Formula & Symmetry & System & Method & Remark & Result & experimental value \\
\hline
BiThPaO6 & Imm2 & (110) surface & r2SCAN & - & valence band maximum below the vacuum level 6.2 eV & - \\
Ba3B2Se6 & #167 & - & HSE06 & - & theoretical direct band gap 3.43 eV & - \\
Cs2Ga6Ge3Te14 & P-3m1 & (0001) surface & r²SCAN+rVV10 & - & valence band maximum below the vacuum level 5.0 eV & - \\
AlB3C3 & R-3c & - & a learned potential, on a structure that the potential relaxed and DFT didn't & - & equilibrium volume V0 from ML force field relaxation only (no DFT relaxation) 8.74 Å^3/atom; MLFF formation energy E_form of the MLFF-optimised structure without DFT re-optimisation -0.048 eV/atom; MLIP energy above competing phases (MLIP-relaxed structure, no DFT relaxation) 101 meV/atom & - \\
ferric oxychloride & #29 & - & r²SCAN+U & - & mass density 2.78 g cm⁻³; decomposition energy (negative if stable) 83 meV/atom & FeOCl (Pmmn): density = 3.606 g/cm³ (single crystal, X-ray density) \\
Na2Mn3O4 & #164 & - & r²SCAN+U & - & maximum local magnetic moment 3.92 Bohr magnetons; volume magnetization μ0M 0.00 T; min(E_non-FM) − EFM -244 meV per magnetic atom & - \\
aluminium phosphate & #62 & - & r2SCAN & - & mass density 3.41 g cm⁻³; decomposition energy (negative if stable) 61 meV/atom; E_coh 5.86 eV/atom & AlPO4 (berlinite, P3121): density = 2.618 g/cm³ (calculated from X-ray cell) \\
(100)-oriented Mo3Fe surface & #223 & - & PBEsol & - & surface energy per unit area 3.3 J/m2 & - \\
Zr6AlGe & #81 & - & r2SCAN & the magnetic order is undecided & magnetization M 0.1 μ_B/atom & - \\
FeNi2Bi & #225 & - & r²SCAN+rVV10 & - & mass density 11.14 g cm⁻³; decomposition energy (negative if stable) 371 meV/atom; E_coh 4.04 eV/atom; DOS at the Fermi level 0.56 per eV per atom & - \\
Ta2Ni8Cu2Zn5Al3 & #187 & - & r2SCAN & - & compression modulus 159 GPa & - \\
RbK5Si6B18 & #8 & - & r2SCAN & - & theoretical energy gap 2.6 eV & - \\
LaCo2AlO5 & P-1 & - & r²SCAN+U & - & mass density 6.35 g cm⁻³; decomposition energy (negative if stable) 50 meV/atom & - \\
Cu4WO5 & #136 & - & r2SCAN & - & mass density 6.50 g cm⁻³; decomposition energy (negative if stable) 145 meV/atom; E_coh 4.86 eV/atom & - \\
BeB9O13(OH)3 & #1 & - & r2SCAN & - & formation enthalpy -2.3 eV/atom & - \\
SrAg2As2O7 & C2 & - & HSE06 & - & theoretical energy gap 3.2 eV & - \\